DFT results

compound	symmetry	system	expt.	functional	remark	result
Sc4InN5	I4/mmm	-	-	DFT (PBE)	-	wavenumber of the lowest-lying optical phonon at the Brillouin zone centre (negative if imaginary) 109.4 cm^-1
Cd5S3Se2	R3m	(11-20) surface plane, 4.3 Å film	-	DFT (PBE)	-	average nearest-neighbor distance 2.512 Å; film thickness measured between the outermost atomic centers 2.763 Å; closest atom–atom distance 2.481 Å
Zn4Se2STe	Pm	-	-	r²SCAN+D3(BJ)	-	bulk modulus 66 GPa
Ga3PAs2	Imm2	(100) surface plane, 7.9 Å film	-	PBE+D3	-	VBM depth below vacuum 5.00 eV
thorium iridium boride (ThIr3B2)	P6/mmm	point defect Fe_Ir, 1 in 18	-	DFT (r2SCAN)	-	density of electronic states g(E) within roughly 0.4 eV on either side of the Fermi level 0.393 states/eV per atom
intermetallic TaMo	Cmmm	(100) surface plane, 11.3 Å film	-	DFT (PBE)	-	density of states at the Fermi level 1.126 states/eV per atom
SnSSe	I41md	(110) surface plane, 7.9 Å film	-	DFT (PBEsol)	-	surface energy γ 0.34 J m-2
tetragonal YBa2Cu3O6	-	(101) surface plane, 3.7 Å film	bulk YBa2Cu3O6 (P4/mmm): optical gap = 1.5 eV (single crystal, 300 K, approximate absorption edge, reflectance-derived optical conductivity)	DFT (r2SCAN)	-	calculated band gap Eg 0.00 eV
SnSi3CGe3	Cm	(010) surface, 5.8 Å film	-	DFT (PBE)	-	calculated band gap Eg 0.00 eV
Hf2CN	Pmmn	(010) surface plane, 4.6 Å film	-	DFT (PBE)	-	density of electronic states g(E) within roughly 0.2 eV on either side of the Fermi level 0.360 states/eV per atom
In2Ga2SSe3	P3m1	-	-	DFT (LDA)	-	calculated band gap Eg 0.41 eV
AlBSb2	R3m	point defect Hg_Al, 1 in 7	-	PET-OMat-S (machine-learned potential)	-	substitution energy E_sub 0.84 eV
4H-PbI2	P63mc	point defect In_Pb, 1 in 8	-	PBE+D3	doubtful: it includes the strain energy of another functional's geometry	substitution energy E_sub 0.77 eV
TaNbCP	P-6m2	-	-	DFT (PBEsol)	-	mean atomic volume 16.1 Å^3/atom
TiHfCN	R3m	(11-20) surface, 9.4 Å film	-	SevenNet-l3i5 (machine-learned potential)	-	surface energy γ 2.76 J m-2
intermetallic NiCu	-	(101)-oriented film, about 8 Å thick ({111} on the underlying cubic axes), with Ag for the outermost Cu	-	RPBE	doubtful	density of electronic states g(E) within roughly 0.2 eV on either side of the Fermi level 1.194 states/eV per atom
gallium telluride (GaTe)	-	point defect Ga_Te× in a sheet, 36-atom cell, Te-rich	-	RPBE	doubtful: it includes the strain energy of another functional's geometry	formation enthalpy 2.94 eV
magnesium cadmium telluride (MgCd3Te4)	R3m	(11-20) surface plane, 6.9 Å film	-	DFT (r2SCAN)	doubtful: it includes the strain energy of another functional's geometry	surface energy γ 0.32 J m-2
SiS2	P42/nmc	freestanding sheet, 1 layer	-	DFT (LDA)	-	CBM depth below vacuum 4.20 eV
intermetallic Cu4Ag2GaSn	Amm2	-	-	DFT (r2SCAN)	-	formation energy from the elements 0.05 eV atom⁻¹
intermetallic PdZnAl4	I222	point defect V_Pd×, under -1.2% of biaxial strain in the (100) plane, 24-atom cell	-	PW91	-	density of electronic states g(E) within roughly 0.4 eV on either side of the Fermi level 0.358 states/eV per atom
indium gallium aluminum arsenide (InGaAlAs3)	Imm2	(100) surface plane, 8.2 Å film	-	DFT (PBE)	-	calculated band gap Eg 0.96 eV
barium strontium chloride (BaSrCl4)	P4/mmm	(101) surface plane, 12.3 Å film	-	PBEsol+D3	-	CBM depth below vacuum 1.42 eV
rhombohedral In2O3	-	(0001) surface plane, 9.7 Å film	-	PBE+D3(BJ)	doubtful: it includes the strain energy of another functional's geometry	surface energy γ 1.40 J m-2
indium antimonide (InSb)	Pmmn	-	InSb (F-43m): density = 5.77 g/cm³ (300 K)	DFT (LDA)	-	unit-cell parameter a 5.814 Å; cell parameter along the b axis 5.838 Å; lattice parameter c 3.111 Å; ρ_calc 7.441 g/cm3; average nearest-neighbor distance 3.002 Å; closest atom–atom distance 3.002 Å
TaWC2	P-6m2	neutral Ta-on-W antisite, 32-atom cell	-	DFT (PBEsol)	-	mean radial displacement of the defect's first coordination shell (positive outward) 0.018 Å; maximum change in position of a host atom 0.025 Å
SiC	P3m1	(11-20) surface plane, 7.7 Å film	SiC (hexagonal, P63mc): mean surface energy = 3 J/m²	DFT (PBEsol)	-	surface energy γ 2.77 J m-2
silver gold indium oxide (AgAuIn2O4)	P-6m2	(11-20) surface plane, 6.6 Å film	-	DFT (r2SCAN)	-	CBM depth below vacuum 4.52 eV
zinc-blende SiGe	F-43m	(110) surface, 7.8 Å film, hydrogen-capped	-	DFT (PBEsol)	-	CBM depth below vacuum 3.41 eV
indium aluminum nitride (InAl5N6)	Cm	-	-	DFT (r2SCAN)	-	calculated largest Eg near the Fermi energy 3.007 eV; calculated HOMO-LUMO gap 3.007 eV
CdBiO2Br	P21/m	(010) surface plane, 8.4 Å film	-	DFT (PBEsol)	-	calculated direct band gap 2.867 eV
rubidium oxide (Rb2O)	R-3m	(10-11) surface plane, 14.6 Å film	-	DFT (PBE)	-	VBM depth below vacuum 1.76 eV